Compound & System & Theory & Remark & Result \\
\hline
regular Ga atom (as a self-trapping site) near the interface of amorphous HfO2 on amorphous InGaZnO4 & 6.4 Å into the amorphous InGaZnO4 from interface 1, at a site bonded to 4 O, Fermi level at the VBM of amorphous InGaZnO4 & r2SCAN & one site in one model; not checked against measurements & energy to form charge state 0 from the neutral as-built site 0.00 eV \\
ordinary bond between two Si atoms near the boundary between SiO2 and Si0.75Ge0.25(001) epitaxially strained to Si & 1.4 Å into the Si0.75Ge0.25 from interface 1, at a site bonded to 1 O + 3 Si, Fermi level at the VBM of Si0.75Ge0.25 & r2SCAN & one site in one model; not checked against measurements & energy to form charge state +2 from the neutral as-built site 2.09 eV; energy to form charge state 0 from the neutral as-built site -0.05 eV \\
regular Si-Si bond near the interface of SiO2 on Si(001) under 1.5% biaxial compression & 1.6 Å into the Si from interface 1, at a site bonded to 1 O + 3 Si, Fermi level at the VBM of Si & HISS & one site in one model; not checked against measurements & energy to form charge state 0 from the neutral as-built site 0.00 eV \\
regular Ga atom (as a self-trapping site) near the interface of amorphous SiO2 on amorphous InGaZnO4 (model 2) & 6.1 Å into the amorphous InGaZnO4 from interface 2, at a site bonded to 4 O, Fermi level at the VBM of amorphous InGaZnO4 & r2SCAN & one site in one model; not checked against measurements & energy to form charge state 0 from the neutral as-built site 0.00 eV \\